DFT results

vapor-phase elimination of atomic Cl from MoCl2Br2 to give MoClBr2; PBE0-D3(BJ)//ωB97X-D3(BJ) (remark: not checked against measurements); bond dissociation energy at 0 K 3.46 eV
gas-phase dissociation Mo(C4H6) → Mo + 1,3-C4H6, ligand: butadiene; r²SCAN-D4//ωB97X-D3(BJ) (remark: not checked against measurements; a ground state's spin is unsure); bond dissociation energy at 0 K 1.11 eV
unimolecular gas-phase decomposition of InCl3(NH3) to InCl3 + NH3; r²SCAN-D4//ωB97X-D3(BJ) (remark: not checked against measurements); bond dissociation energy at 0 K 1.25 eV
gas-phase dissociation Si(OMe)3(OtBu) → Si(OMe)3 + OtBu; r²SCAN-D4//ωB97X-D3(BJ) (remark: not checked against measurements); bond dissociation energy at 0 K 5.07 eV